r²SCAN molecular dynamics run on C(0001) (graphite), one impact of a neutral 5 eV Ar atom, angle to normal: 60°, impact parameters: 1.80 Å and 0.95 Å (two top-layer C atoms), slab temperature: 0 K (remark: not checked against measurements; the total energy wasn't well conserved; the error in the total energy is over a tenth of the energy lost; one trajectory, not a mean) finished: kinetic energy retained by the reflected argon = 3.82 eV, reflected Ar energy as a percentage of its incident energy = 76.3 %
r²SCAN molecular dynamics run on surface-fluorinated monoclinic HfO2(-111) (F areal density 18.3 nm⁻²), one impact of a neutral 35 eV Ar atom, incident along the normal, aimed at a point 0.1 Å from the highest Hf atom, on a line that passes 0.54 Å from F 1.8 Å above the top and 0.10 Å from Hf at the top, slab at 0 K (remark: not checked against measurements; one trajectory, not a mean) finished: kinetic energy retained by the reflected argon = 4.96 eV, reflected Ar energy as a percentage of its incident energy = 14.2 %, angle between the outgoing direction of the reflected Ar and the surface normal = 49 °, angle between the incident and final velocities of the scattered Ar = 131 °